Calculated properties

Compound; Space group; Functional; E_f [eV per atom]
Mn₂Ti₄C; No. 227; r2SCAN; -0.3